Relaxed structures from a DFT study of interstitial H near the interface of SiO2 on Ge(001)

They can include metastable forms and reference structures, such as a clean host or a free molecule. Learned potentials proposed many of the starting structures, and made any amorphous part.

A periodic cell (Ge192H9O142Si60, charge +1), relaxed in HSE06:
403
Lattice="11.3532 11.3532 0 -11.3532 11.3532 0 -0.0758 -0.4005 28.642" pbc="T T T"
O -0.027 5.697 0.371
O -5.718 11.241 0.359
O 5.639 11.207 0.361
O -0.019 17.039 0.351
Ge -1.508 10.108 0.614
Ge 9.793 10.057 0.682
Ge -4.428 6.867 0.796
Ge -4.41 18.202 0.788
Ge -1.083 4.38 0.887
Ge -1.05 15.714 0.895
Ge 4.509 10.042 1.039
Ge -6.845 10.054 1.03
Ge 6.692 12.458 1.03
Ge 3.662 15.039 1.041
Ge 3.624 3.658 1.055
Ge 1.134 6.791 1.121
Ge -4.698 12.482 1.088
Ge -9.393 13.177 1.106
Ge 2.013 13.196 1.094
Ge 1.144 18.122 1.134
Ge -0.183 8.576 2.148
Ge -2.924 5.472 2.155
Ge -2.903 11.269 2.247
Ge -2.901 16.815 2.155
Ge -0.178 19.901 2.165
Ge 0.037 2.736 2.312
Ge -5.713 8.335 2.307
Ge 5.657 8.333 2.308
Ge 8.43 11.271 2.286
Ge 0.074 14.072 2.312
Ge 2.711 5.466 2.41
Ge -8.511 11.281 2.365
Ge 2.852 11.284 2.364
Ge -5.923 14.086 2.41
Ge 5.469 14.074 2.362
Ge 2.722 16.807 2.425
Ge -1.548 7.03 3.574
Ge 1.324 9.838 3.639
Ge -1.538 18.367 3.595
Ge 1.322 21.185 3.647
Ge 4.191 6.933 3.702
Ge -4.267 9.777 3.7
Ge 7.095 9.766 3.724
Ge -1.464 12.677 3.653
Ge 9.884 12.68 3.668
Ge -4.331 15.475 3.659
Ge 7.024 15.468 3.653
Ge 4.182 18.298 3.711
Ge 1.317 4.124 3.875
Ge -7.163 12.613 3.897
Ge 4.221 12.62 3.871
Ge 1.331 15.467 3.885
Ge -0.143 5.628 5.105
Ge -2.883 8.369 5.131
Ge 2.74 8.393 5.071
Ge -0.062 11.245 5.101
Ge 11.289 11.244 5.104
Ge -2.904 14.069 5.092
Ge 8.445 14.073 5.099
Ge -5.723 16.894 5.12
Ge 5.63 16.892 5.112
Ge -0.133 16.965 5.118
Ge -2.88 19.708 5.147
Ge 2.735 19.745 5.084
Ge 2.754 2.699 5.248
Ge -5.692 11.175 5.175
Ge 5.66 11.174 5.177
Ge 2.778 14.041 5.242
Ge -1.523 4.173 6.524
Ge -4.324 6.962 6.537
Ge 1.329 6.99 6.531
Ge 7.029 6.957 6.55
Ge -7.183 9.778 6.534
Ge -1.464 9.804 6.529
Ge 4.169 9.777 6.532
Ge -1.522 15.518 6.528
Ge 1.328 18.341 6.542
Ge -1.462 21.154 6.535
Ge 1.32 1.276 6.591
Ge -4.289 12.636 6.551
Ge 1.33 12.627 6.584
Ge 7.066 12.634 6.554
Ge -7.138 15.487 6.574
Ge 4.221 15.488 6.574
Ge -0.095 2.744 7.943
Ge -5.76 8.364 7.944
Ge 5.591 8.365 7.947
Ge -0.088 14.092 7.941
Ge -2.923 5.554 7.981
Ge 2.764 5.56 7.951
Ge -0.064 8.4 7.985
Ge -8.594 11.204 7.97
Ge -2.884 11.213 7.961
Ge 2.76 11.2 7.971
Ge 8.469 11.211 7.964
Ge -5.724 14.052 7.979
Ge 5.632 14.051 7.981
Ge -2.922 16.901 7.986
Ge 2.767 16.909 7.954
Ge -0.064 19.752 7.993
Ge 1.352 4.127 9.373
Ge -1.496 6.969 9.399
Ge 4.187 6.961 9.377
Ge -4.345 9.794 9.351
Ge 1.347 9.813 9.414
Ge 7.009 9.792 9.354
Ge -7.165 12.622 9.378
Ge 4.19 12.62 9.377
Ge -1.481 12.66 9.354
Ge 9.868 12.664 9.356
Ge -4.319 15.475 9.406
Ge 1.352 15.478 9.374
Ge 7.036 15.479 9.406
Ge -1.497 18.321 9.403
Ge 4.19 18.314 9.377
Ge 1.348 21.169 9.416
Ge -0.083 -0.077 10.799
Ge 2.765 2.686 10.799
Ge -0.058 5.541 10.805
Ge 5.597 5.539 10.804
Ge -8.563 8.389 10.791
Ge -2.94 8.399 10.799
Ge 2.787 8.388 10.793
Ge 8.412 8.399 10.804
Ge -5.753 11.196 10.797
Ge 5.602 11.193 10.8
Ge -0.08 11.272 10.799
Ge -2.894 14.038 10.795
Ge 2.768 14.037 10.796
Ge 8.458 14.04 10.8
Ge -0.058 16.894 10.806
Ge 5.599 16.893 10.807
Ge -1.459 4.079 12.213
Ge 4.203 4.088 12.206
Ge -4.361 6.984 12.233
Ge 1.377 6.979 12.189
Ge 6.991 6.977 12.233
Ge -7.173 9.797 12.245
Ge 4.182 9.792 12.247
Ge -1.544 9.877 12.18
Ge 9.807 9.884 12.182
Ge -4.313 12.604 12.19
Ge 7.04 12.602 12.194
Ge -1.461 15.431 12.21
Ge 4.201 15.441 12.206
Ge 1.379 18.334 12.186
Ge 1.343 1.294 12.261
Ge 1.35 12.643 12.257
Ge -0.069 8.482 13.497
Ge -0.065 19.842 13.491
Ge -2.915 5.506 13.554
Ge 2.793 5.524 13.586
Ge -5.713 13.995 13.608
Ge 5.634 13.99 13.608
Ge -2.916 16.856 13.558
Ge 2.791 16.88 13.586
Ge -0.073 2.684 13.722
Ge -5.789 8.386 13.704
Ge 5.565 8.375 13.703
Ge -8.617 11.189 13.68
Ge -2.957 11.228 13.701
Ge 2.742 11.189 13.681
Ge 8.395 11.232 13.713
Ge -0.068 14.036 13.708
Ge -1.439 6.975 14.81
Ge -1.435 18.334 14.797
Ge -4.285 4.065 14.986
Ge -7.183 12.624 15.041
Ge -4.28 15.415 15.002
Ge 1.329 4.214 15.066
Ge 4.13 6.94 15.098
Ge 1.332 9.748 15.1
Ge -4.386 9.793 15.148
Ge 6.964 9.782 15.148
Ge -1.505 12.613 15.146
Ge 4.173 12.619 15.051
Ge 1.324 15.565 15.061
Ge 4.127 18.302 15.094
Ge 1.326 21.105 15.105
Ge -1.515 1.27 15.171
Ge 0.373 6.177 16.207
Ge 0.365 17.527 16.2
Ge 3.039 3.009 16.312
Ge 5.474 5.296 16.345
Ge 2.233 7.852 16.343
Ge -2.665 8.453 16.263
Ge 3.03 14.358 16.308
Ge 5.472 16.654 16.326
Ge 2.226 19.203 16.343
Ge -2.656 19.807 16.257
Ge -2.574 3.074 16.422
Ge -2.552 14.407 16.41
Ge -0.35 10.895 16.502
Ge 11.002 10.9 16.518
Ge 5.532 11.244 16.547
Ge -5.824 11.258 16.54
H -1.467 15.479 16.55
H -1.486 4.143 16.565
O -1.435 9.556 16.84
O -1.443 20.919 16.848
O 4.237 4.168 16.912
O 4.217 15.541 16.87
O 6.645 12.338 17.372
O -4.764 12.388 17.387
O -3.108 7.628 17.748
O -3.084 18.962 17.735
O -4.93 5.684 17.782
O -0.459 6.033 17.778
H 2.531 8.187 17.803
O -6.757 10.444 17.831
O 2.433 13.701 17.848
O -4.939 17.049 17.803
O -0.494 17.393 17.757
H 2.519 19.533 17.805
O 2.441 2.343 17.85
O 4.604 10.453 17.857
O -3.014 2.755 18.113
O -5.664 8.097 18.125
O 5.73 8.131 18.126
O -2.948 14.049 18.106
O -0.051 -0.029 18.22
O -0.068 11.334 18.203
Si -4.44 7.075 18.447
Si 6.933 7.087 18.445
Si -4.276 13.298 18.628
Si 7.035 13.3 18.613
O 1.355 4.553 18.767
O 1.218 15.831 18.779
Si -6.193 9.389 18.926
Si 5.185 9.404 18.95
O 5.835 14.295 18.99
Si 2.251 3.276 19.147
O -5.384 14.369 19.073
Si 2.222 14.633 19.145
Si 0.202 5.599 19.18
Si 0.125 16.94 19.171
O -2.389 10.538 19.349
O 8.963 10.601 19.358
Si -0.79 10.735 19.524
Si 10.565 10.743 19.544
O 3.564 15.35 19.649
O 3.618 3.86 19.744
O -4.95 9.999 19.732
O 6.415 10.026 19.764
O 0.857 6.897 19.892
O -0.241 9.273 19.918
O 0.804 18.225 19.885
O -0.292 20.609 19.921
O -4.109 7.013 20.049
O -7.306 8.904 19.973
O 4.086 8.869 19.99
O -4.026 12.434 19.962
O 7.307 12.478 19.969
O -4.082 18.379 20.049
O -0.881 4.903 20.134
Si 5.055 15.076 20.142
O -0.999 16.296 20.119
Si -3.707 10.877 20.2
Si 7.648 10.928 20.222
Si -6.222 15.101 20.205
O 1.597 2.434 20.362
O 1.676 13.748 20.382
O 5.651 16.509 20.493
O -5.76 16.595 20.526
O -0.519 11.754 20.75
O -0.476 0.387 20.778
Si 0.54 8.2 20.791
Si 0.495 19.531 20.784
O -1.756 2.65 21.228
Si -4.44 5.868 21.153
O -1.818 14.003 21.207
Si -4.461 17.269 21.165
Si -1.724 4.261 21.339
O -3.217 4.833 21.279
Si -7.957 8.389 21.347
O 1.9 8.888 21.337
Si -1.794 15.613 21.329
O -3.298 16.169 21.317
O 1.859 20.221 21.318
Si 3.436 8.407 21.383
O 3.408 6.784 21.549
O 3.377 18.12 21.463
O 5.035 14.284 21.554
O -6.15 14.365 21.66
O -3.494 10.618 21.775
O 7.887 10.672 21.79
Si -0.874 1.465 21.901
Si 1.641 2.913 21.907
O 1.729 4.556 21.882
Si -0.922 12.824 21.874
Si 1.625 14.256 21.92
O 1.68 15.901 21.851
O -0.251 7.681 22.113
O -0.285 19.012 22.115
Si 2.693 5.708 22.53
Si 2.682 17.045 22.466
O 0.402 2.174 22.598
O -4.846 6.377 22.647
O -7.171 9.06 22.596
O 4.229 9.102 22.608
O 0.345 13.54 22.564
O -1.007 4.625 22.749
O 6.525 6.457 22.663
O -1.069 15.963 22.738
O -8.429 13.782 22.754
O 2.853 13.798 22.846
Si -7.09 14.648 22.936
Si 4.238 14.624 22.921
Si -3.169 11.405 23.139
O -1.703 12.05 23.065
O 9.696 12.056 23.091
O 3.884 16.194 23.145
O 3.888 4.84 23.241
Si 8.206 11.461 23.159
O -4.203 12.641 23.368
O 7.197 12.7 23.378
O 1.781 6.58 23.535
O -6.54 11.488 23.537
O 4.887 11.528 23.55
O 1.792 17.938 23.482
Si 0.384 7.419 23.584
Si 0.386 18.747 23.57
Si -7.023 9.982 23.907
Si 4.375 10.045 23.914
O 5.121 14.104 24.143
Si -1.418 5.17 24.205
O -3.002 5.367 24.151
Si -4.282 6.318 24.17
O 0.644 8.864 24.24
Si -5.57 12.57 24.191
Si 5.823 12.659 24.217
O -6.274 14.055 24.222
Si -1.428 16.506 24.201
O -3.012 16.756 24.199
Si -4.248 17.764 24.174
O 0.621 20.187 24.244
O -3.392 10.385 24.364
O 7.987 10.427 24.372
O -0.659 6.571 24.468
O -3.824 7.814 24.542
O -0.625 17.873 24.474
O 7.572 7.878 24.589
O -8.452 10.17 24.609
O 2.927 10.216 24.588
O -5.859 9.412 24.885
O 5.511 9.432 24.906
Si -4.261 9.245 25.113
Si 7.109 9.323 25.142
Si -9.733 9.492 25.308
Si 1.655 9.532 25.291
O -1.112 4.159 25.431
O -5.21 5.731 25.381
O -1.144 15.456 25.407
O -5.2 17.174 25.398
H -5.915 14.692 25.657
O -5.266 12.324 25.779
O 6.115 12.379 25.788
O -3.02 13.709 26.075
O 8.312 13.811 26.066
O 2.238 8.354 26.233
O -10.561 10.57 26.191
O 0.822 10.606 26.176
O 2.197 19.668 26.253
O -5.389 14.8 26.508
Si -2.142 3.7 26.595
H -1.75 7.884 26.618
Si -2.114 14.97 26.596
H -1.689 19.374 26.624
O -3.848 9.31 26.684
O 7.521 9.386 26.71
Si -4.434 13.317 26.721
Si -4.81 4.984 26.785
Si 6.892 13.419 26.756
O 6.023 14.801 26.846
Si -4.785 16.415 26.765
O -3.181 4.924 26.938
O -3.215 16.137 26.943
Si -2.715 8.509 27.545
Si 8.62 8.521 27.544
Si 2.44 8.364 27.827
Si -10.588 10.831 27.793
Si 0.819 10.877 27.776
Si 2.436 19.709 27.842
O -1.415 3.24 27.951
O -1.395 14.548 27.954
O -5.412 5.759 28.08
O -9.759 12.186 28.084
O 1.665 12.218 28.065
O -5.43 16.917 28.141
O -7.418 8.829 28.188
O 3.946 8.774 28.216
O 7.21 12.819 28.203
H 3.929 14.997 28.244
H 3.916 3.595 28.256
O -4.323 13.011 28.252
O -3.433 18.643 28.296
O 2.033 6.923 28.387
O 2.082 18.269 28.436
O -9.907 9.501 28.472
O 1.474 9.531 28.452
O 10.678 10.943 28.506
O -0.612 11.026 28.506
O -3.339 7.469 28.587

A periodic cell (Ge192H9O142Si60, net moment 1 μB), relaxed in HSE06:
403
Lattice="11.3532 11.3532 0 -11.3532 11.3532 0 -0.0758 -0.4005 28.642" pbc="T T T"
O -0.026 5.697 0.376
O -5.716 11.211 0.37
O 5.633 11.209 0.376
O -0.02 17.047 0.377
Ge -1.507 10.108 0.634
Ge 9.837 10.111 0.637
Ge -4.419 6.863 0.801
Ge -4.417 18.219 0.793
Ge -1.076 4.373 0.883
Ge -1.072 15.724 0.887
Ge 3.655 3.681 1.042
Ge -6.844 10.04 1.042
Ge 4.508 10.036 1.049
Ge -4.658 12.457 1.039
Ge 6.689 12.457 1.044
Ge 3.654 15.036 1.046
Ge 1.141 6.783 1.133
Ge -9.352 13.194 1.1
Ge 2.002 13.193 1.098
Ge 1.139 18.134 1.143
Ge -2.919 5.462 2.158
Ge -0.179 8.569 2.154
Ge -2.917 16.819 2.153
Ge -0.184 19.923 2.154
Ge 0.054 2.728 2.298
Ge -5.706 8.326 2.317
Ge 5.651 8.324 2.319
Ge -2.91 11.258 2.266
Ge 8.44 11.262 2.271
Ge 0.056 14.078 2.301
Ge 2.72 5.46 2.418
Ge -8.503 11.283 2.367
Ge 2.848 11.282 2.367
Ge -5.888 14.073 2.365
Ge 5.462 14.074 2.37
Ge 2.718 16.81 2.427
Ge -1.543 7.022 3.578
Ge 1.324 9.835 3.646
Ge -1.544 18.375 3.579
Ge 1.324 21.189 3.643
Ge 4.186 6.936 3.713
Ge -4.26 9.765 3.713
Ge 7.094 9.764 3.716
Ge -1.464 12.672 3.654
Ge 9.89 12.676 3.656
Ge -4.328 15.465 3.652
Ge 7.024 15.464 3.657
Ge 4.185 18.291 3.715
Ge 1.322 4.117 3.873
Ge -7.135 12.619 3.874
Ge 4.215 12.618 3.877
Ge 1.321 15.466 3.879
Ge -0.138 5.62 5.106
Ge -2.88 8.357 5.139
Ge 2.738 8.392 5.08
Ge -0.062 11.244 5.103
Ge 11.292 11.245 5.102
Ge -2.902 14.066 5.091
Ge 8.451 14.067 5.095
Ge -5.721 16.886 5.115
Ge 5.631 16.888 5.117
Ge -0.139 16.973 5.107
Ge -2.879 19.71 5.142
Ge 2.736 19.746 5.081
Ge -5.687 11.175 5.173
Ge 5.665 11.173 5.174
Ge -8.582 14.046 5.235
Ge 2.77 14.043 5.24
Ge -1.52 4.169 6.523
Ge -4.323 6.957 6.543
Ge 1.327 6.987 6.535
Ge 7.03 6.955 6.543
Ge -7.181 9.78 6.531
Ge -1.464 9.801 6.531
Ge 4.172 9.778 6.532
Ge -1.522 15.521 6.523
Ge 1.327 18.341 6.535
Ge -1.462 21.154 6.531
Ge 1.33 1.276 6.583
Ge -4.286 12.634 6.551
Ge 1.328 12.627 6.586
Ge 7.067 12.633 6.552
Ge -7.135 15.485 6.573
Ge 4.218 15.485 6.573
Ge -0.088 2.741 7.939
Ge -5.759 8.365 7.943
Ge 5.593 8.363 7.944
Ge -0.09 14.095 7.939
Ge -2.921 5.549 7.983
Ge 2.765 5.556 7.951
Ge -0.065 8.398 7.988
Ge -8.592 11.203 7.969
Ge -2.884 11.211 7.963
Ge 2.76 11.2 7.97
Ge 8.47 11.21 7.963
Ge -5.722 14.05 7.978
Ge 5.631 14.05 7.978
Ge -2.923 16.901 7.983
Ge 2.765 16.91 7.951
Ge -0.064 19.752 7.989
Ge 1.352 4.126 9.374
Ge -1.498 6.968 9.401
Ge 4.187 6.961 9.376
Ge -4.345 9.793 9.354
Ge 1.346 9.814 9.414
Ge 7.009 9.792 9.351
Ge -7.163 12.621 9.377
Ge 4.188 12.621 9.376
Ge -1.483 12.663 9.354
Ge 9.874 12.662 9.352
Ge -4.32 15.476 9.406
Ge 1.351 15.479 9.373
Ge 7.035 15.476 9.404
Ge -1.498 18.32 9.4
Ge 4.188 18.315 9.374
Ge 1.348 21.168 9.413
Ge -0.081 -0.08 10.799
Ge 2.768 2.684 10.797
Ge -0.06 5.54 10.805
Ge 5.596 5.539 10.806
Ge -8.565 8.39 10.79
Ge -2.941 8.4 10.803
Ge 2.786 8.387 10.792
Ge 8.412 8.397 10.8
Ge -5.752 11.195 10.801
Ge 5.6 11.194 10.796
Ge -0.082 11.275 10.798
Ge -2.896 14.038 10.797
Ge 2.765 14.038 10.797
Ge 8.46 14.038 10.794
Ge -0.059 16.894 10.804
Ge 5.599 16.893 10.802
Ge -1.462 4.077 12.211
Ge 4.199 4.089 12.207
Ge -4.362 6.979 12.232
Ge 1.373 6.982 12.189
Ge 6.989 6.982 12.233
Ge -7.173 9.794 12.247
Ge 4.179 9.796 12.243
Ge -1.547 9.884 12.182
Ge 9.806 9.878 12.18
Ge -4.315 12.606 12.196
Ge 7.041 12.602 12.189
Ge -1.463 15.432 12.21
Ge 4.202 15.444 12.203
Ge 1.376 18.337 12.186
Ge 1.35 1.29 12.259
Ge 1.344 12.647 12.26
Ge -0.07 8.489 13.497
Ge -0.069 19.838 13.496
Ge -2.917 5.504 13.556
Ge 2.784 5.524 13.586
Ge -5.719 13.997 13.613
Ge 5.641 13.996 13.602
Ge -2.917 16.859 13.554
Ge 2.792 16.883 13.581
Ge -0.072 2.68 13.71
Ge -5.788 8.379 13.703
Ge 5.559 8.383 13.702
Ge -8.614 11.187 13.685
Ge -2.959 11.234 13.711
Ge 2.739 11.191 13.68
Ge 8.389 11.225 13.705
Ge -0.075 14.039 13.716
Ge -1.442 6.98 14.805
Ge -1.442 18.332 14.806
Ge -4.282 4.063 14.996
Ge 4.174 12.629 15.038
Ge -4.285 15.426 14.997
Ge -1.51 1.257 15.149
Ge 1.318 4.211 15.064
Ge 4.118 6.949 15.089
Ge -4.389 9.787 15.147
Ge 1.326 9.756 15.105
Ge -7.182 12.621 15.052
Ge 1.324 15.574 15.055
Ge 4.128 18.298 15.095
Ge 1.325 21.102 15.107
Ge 6.956 9.788 15.152
Ge -1.517 12.626 15.167
Ge 0.363 6.177 16.205
Ge 0.365 17.53 16.204
Ge 3.023 3.001 16.311
Ge 5.46 5.307 16.329
Ge 2.223 7.854 16.342
Ge -2.662 8.457 16.266
Ge 3.036 14.37 16.294
Ge 5.475 16.655 16.337
Ge 2.229 19.202 16.343
Ge -2.675 19.8 16.264
Ge -2.552 3.059 16.404
Ge -2.573 14.427 16.426
H -1.466 4.132 16.535
Ge -0.351 10.907 16.515
Ge 10.99 10.89 16.514
Ge -5.816 11.251 16.546
Ge 5.526 11.263 16.545
H -1.484 15.495 16.567
O -1.431 9.56 16.836
O -1.451 20.905 16.848
O 4.218 4.178 16.863
O 4.227 15.536 16.893
O -4.703 12.339 17.38
O 6.629 12.371 17.366
O -3.119 18.952 17.737
O -4.924 5.707 17.783
O -0.489 6.046 17.764
O -3.098 7.64 17.756
H 2.524 8.182 17.803
O -6.751 10.458 17.847
O 2.425 13.699 17.822
O -4.989 17.059 17.807
O -0.473 17.386 17.773
H 2.527 19.535 17.803
O 2.437 2.355 17.858
O 4.584 10.484 17.851
O -2.946 2.707 18.099
O -5.649 8.124 18.136
O 5.696 8.156 18.087
O -3.008 14.106 18.117
O -0.08 -0.027 18.212
O -0.063 11.339 18.214
Si 6.882 7.101 18.442
Si -4.433 7.094 18.456
Si -4.306 13.292 18.626
Si 7.078 13.302 18.611
O 1.382 15.94 18.712
O 1.243 4.501 18.776
Si -6.179 9.411 18.948
Si 5.157 9.418 18.934
O -5.503 14.283 19.017
O 5.943 14.36 19.008
Si 2.24 14.64 19.117
Si 2.239 3.298 19.151
Si 0.139 5.598 19.178
Si 0.217 16.956 19.164
O -2.39 10.566 19.348
O 8.948 10.553 19.368
Si 10.547 10.74 19.541
Si -0.792 10.753 19.541
O 3.588 4.011 19.644
O 6.391 10.027 19.749
O 3.608 15.204 19.716
O -4.941 10.027 19.753
O 0.816 6.889 19.883
O -0.255 9.283 19.928
O 0.846 18.265 19.875
O -0.27 20.626 19.935
O 7.173 7.067 20.048
O -7.288 8.915 19.992
O 4.059 8.886 19.974
O -4.018 12.463 19.973
O 7.32 12.459 19.957
O -0.977 4.939 20.12
O -4.102 7.031 20.058
O -0.821 16.211 20.129
Si -3.695 10.907 20.221
Si 7.634 10.905 20.224
Si -6.287 15.066 20.166
Si 5.125 15.083 20.169
O 1.548 13.814 20.319
O 1.689 2.414 20.387
O -5.668 16.481 20.54
O 5.603 16.575 20.474
O -0.517 0.41 20.756
Si 0.518 8.194 20.79
O -0.523 11.773 20.763
Si 0.526 19.553 20.795
O -1.819 2.655 21.206
Si -4.475 5.896 21.16
O -3.147 16.308 21.237
Si -4.432 17.264 21.163
Si -1.787 4.265 21.329
O -3.288 4.821 21.289
O 1.883 8.874 21.33
O -1.807 14.03 21.266
Si -1.7 15.642 21.344
O 1.884 20.249 21.334
Si -7.933 8.41 21.374
Si 3.422 8.398 21.368
O 3.402 6.775 21.5
O 3.395 18.139 21.481
O -6.348 14.257 21.566
O 5.204 14.336 21.602
O -3.455 10.636 21.786
O 7.845 10.655 21.796
O 1.703 15.925 21.845
Si -0.93 1.477 21.883
Si 1.621 2.915 21.927
O 1.697 4.559 21.854
Si -0.906 12.837 21.906
Si 1.625 14.282 21.87
O -0.27 7.677 22.113
O -0.248 19.014 22.119
Si 2.693 5.696 22.491
Si 2.704 17.056 22.477
O 0.339 2.197 22.561
O -7.148 9.075 22.62
O 4.211 9.087 22.6
O 0.384 13.544 22.571
O -1.048 4.619 22.729
O -4.867 6.401 22.657
O 6.529 6.413 22.66
O 2.916 13.784 22.682
O -0.991 15.997 22.758
O -8.521 13.798 22.868
Si -7.128 14.608 22.942
Si 4.276 14.624 22.899
O -1.672 12.049 23.093
O 9.652 12.053 23.073
H -4.164 14.967 23.068
O 3.898 16.185 23.147
O 3.889 4.83 23.169
Si -3.146 11.408 23.17
Si 8.169 11.44 23.17
O -4.181 12.623 23.399
O 7.161 12.677 23.403
O 1.788 6.585 23.497
O 1.823 17.947 23.5
Si 0.381 7.401 23.576
O -6.495 11.494 23.566
O 4.859 11.505 23.562
Si 0.419 18.765 23.58
Si -6.986 10.005 23.932
Si 4.351 10.018 23.916
O -3.02 5.362 24.148
Si -1.436 5.155 24.194
Si -4.291 6.326 24.179
Si -5.554 12.613 24.238
Si 5.786 12.635 24.242
O -6.259 14.057 24.162
O 5.065 14.071 24.171
Si -1.385 16.537 24.221
O -2.956 16.797 24.174
Si -4.264 17.707 24.186
O 0.657 20.216 24.23
O 0.623 8.839 24.254
O -3.346 10.356 24.373
O 7.96 10.399 24.381
O -0.65 6.538 24.459
O -0.586 17.909 24.498
O -3.81 7.806 24.563
O 7.522 7.846 24.576
O -8.419 10.185 24.633
O 2.9 10.191 24.584
O -5.835 9.401 24.907
O 5.481 9.417 24.917
Si -4.238 9.246 25.131
Si 7.08 9.28 25.142
Si -9.707 9.512 25.312
Si 1.635 9.51 25.301
O -1.134 4.134 25.413
O -5.221 5.73 25.385
O -1.112 15.495 25.429
O -5.192 17.082 25.38
O -5.246 12.357 25.81
O 6.088 12.367 25.814
O -3.043 13.797 26.068
O 8.295 13.796 26.074
O 2.226 8.338 26.245
O -10.543 10.586 26.195
O 0.809 10.587 26.19
O 2.201 19.675 26.256
Si -2.153 3.687 26.59
H -1.718 7.884 26.643
Si -2.139 15.038 26.595
H -1.74 19.279 26.622
O -3.83 9.291 26.703
O 7.497 9.328 26.714
Si -4.816 4.983 26.786
Si -4.465 13.412 26.759
Si 6.874 13.414 26.766
O -5.332 14.797 26.835
O 6.011 14.801 26.849
Si -4.803 16.332 26.783
O -3.188 4.914 26.933
O -3.176 16.261 26.942
Si -2.695 8.501 27.562
Si 8.637 8.526 27.554
Si 2.443 8.356 27.836
Si -10.54 10.863 27.793
Si 0.817 10.865 27.788
Si 2.438 19.708 27.845
O -1.415 3.24 27.944
O -1.408 14.584 27.95
O 5.949 5.748 28.082
O -5.408 5.758 28.086
O -9.685 12.202 28.073
O 1.673 12.204 28.07
H 3.929 3.635 28.246
O -7.413 8.8 28.206
O 3.945 8.785 28.218
O -4.145 12.829 28.213
O 7.197 12.827 28.217
H 3.929 14.992 28.251
O 2.047 6.917 28.407
O 2.062 18.27 28.431
O -9.889 9.516 28.472
O 1.471 9.519 28.464
O -0.602 11.024 28.539
O 10.745 11.023 28.539
O -3.312 7.447 28.598
O -3.323 18.804 28.573
